* Si in Fd$\bar{3}$m, Si on an interstitial site at the 90° Lomer dislocation, Burgers vector 1/2⟨110⟩, line along ⟨110⟩, glide plane (001), core structure: 5/7 ring, one defect per 15.4 Å of line: dielectric-dependent r2SCAN hybrid on r2SCAN geometries (remark: the same calculation in r2SCAN missed its lab check; the crystal between the cell's cores is strongly sheared) binding energy to the dislocation (positive if they attract, Fermi level at mid-gap, charge 0 at the core and +2 in the bulk) 2.08 eV